DFT results

Task: estimate the SevenNet-l3i5 (machine-learned potential) result for AlInS₃ (space group R32).
Answer: elastic tensor component C44 22.13 GPa, Voigt-Reuss-Hill Poisson ratio ν_VRH 0.347, longitudinal wave speed cL in a polycrystal 5.574 km/s, isotropic aggregate VS 2.696 km/s and Debye temperature (elastic) 331.3 K

Q: What does PBEsol give for Ni₃Pt₂Fe₅ (space group P4/mmm) (-1% biaxial strain in the (001) plane)?
A: The atomic volume is 11.8 Å3/atom.

Task: estimate the HSE06 result for InBi₂ScO₆ (space group R3̄).
Answer: calculated minimum direct band gap 4.038 eV

Q: What does PBE give for CoTiNbSi₂ (space group I4̄m2)?
A: The atomic volume is 14.6 Å3/atom.

Q: What does PBEsol give for Cd₂SeTe (space group Cm)?
A: The calculated minimum direct band gap is 0.413 eV.

Q: What does PBE give for ScTiInC (space group P-6m2) (remark: doubtful: it includes the strain energy of another functional's geometry)?
A: The formation energy from the elements is -0.62 eV/atom.

Q: What does LDA give for 2H-SiC (space group P6₃mc) (-1% uniaxial strain along [0001])?
A: The mh* (harmonic average over directions) is 0.631 m_e, the E_strain is 1.810 meV atom⁻¹ and the uniaxial stress (+ tensile, − compressive) is -5.775 GPa.
In experiments on SiC (6H, P63mc), the hole mass is 1 m_e (p-type, Hall measurements).

Task: estimate the PBE result for Fe (space group I4/mmm) (+1.6% uniaxial strain along [100]).
Answer: electronic density of states near the Fermi level (within about 0.4 eV) 1.342 states/eV per atom, largest on-site spin moment 1.571 μB, E_strain 4.164 meV atom⁻¹ and uniaxial stress (+ tensile, − compressive) 7.597 GPa
In experiments on unstrained Fe (γ, Fm-3m), the ordered moment is 0.7 μB (for Fe, neutron diffraction).